We ran MEAM (force field) on PtCu6 (space group R-3, rhombohedral) and found that its lowest Γ-point phonon frequency excluding acoustic modes (imaginary reported as negative) is 117.1 cm⁻¹. When LaRu2GeP (space group I4mm, tetragonal) is calculated with PET-OMat-S (machine-learned potential), the lowest Γ-point phonon frequency excluding acoustic modes (imaginary reported as negative) is 105.7 cm⁻¹. When Ta3Mo4 (space group I4/mmm, tetragonal) is calculated with EAM (force field), the lowest Γ-point phonon frequency excluding acoustic modes (imaginary reported as negative) is 73.38 cm⁻¹. We ran PBEsol on Y8Zn2In (space group C2/m) and found that its lowest Γ-point phonon frequency excluding acoustic modes (imaginary reported as negative) is 56.81 cm⁻¹. We ran MACE-MPA-0 (machine-learned potential) on La3GeS2 (space group Immm, orthorhombic) and found that its lowest Γ-point phonon frequency excluding acoustic modes (imaginary reported as negative) is 81.42 cm⁻¹. We ran PBEsol on Ti2NbCN2 (space group I4mm, tetragonal) and found that its lowest Γ-point phonon frequency excluding acoustic modes (imaginary reported as negative) is 187.0 cm⁻¹. When VMo3 (space group Immm) is calculated with PET-MAD-S 1.6 (machine-learned potential), the lowest Γ-point phonon frequency excluding acoustic modes (imaginary reported as negative) is 166.3 cm⁻¹. We ran MACE-MPA-0 (machine-learned potential) on IrCo2Pt (space group P4/nmm) and found that its lowest Γ-point phonon frequency excluding acoustic modes (imaginary reported as negative) is 95.91 cm⁻¹. We ran SevenNet-l3i5 (machine-learned potential) on CuFeSb (space group R3m) and found that its lowest Γ-point phonon frequency excluding acoustic modes (imaginary reported as negative) is 42.58 cm⁻¹. We ran MACE-MPA-0 (machine-learned potential) on La3FeAu (space group C2/m, monoclinic) and found that its lowest Γ-point phonon frequency excluding acoustic modes (imaginary reported as negative) is 17.56 cm⁻¹. We ran PET-OMAD-S (machine-learned potential) on LaPtGe2 (space group Cmcm, orthorhombic) and found that its lowest Γ-point phonon frequency excluding acoustic modes (imaginary reported as negative) is -41.47 cm⁻¹. We ran PBEsol on Sn5HgSe6 (space group C2/m, monoclinic) and found that its lowest Γ-point phonon frequency excluding acoustic modes (imaginary reported as negative) is 33.79 cm⁻¹.